First-principles data

r2SCAN gives K3Mg2Mn4Zn6P9 (space group Cm) a modulus of rigidity (G) of 33 GPa and a Young's modulus of elasticity of 82 GPa.